Computed values

1. olivine-type LiNiAsO4: r2SCAN+U shifted to the HSE06 gap n (E ∥ a, λ = 589 nm) 1.84, refractive index n along [010] at λ = 589 nm 1.82, index of refraction for c-polarized light (589 nm) 1.88
2. RbLiPu2Se4 (space group Cmcm): r2SCAN+rVV10 shifted to the HSE06 gap n (E ∥ a, λ = 589 nm) 2.56, refractive index n along [010] at λ = 589 nm 2.41, index of refraction for c-polarized light (589 nm) 2.56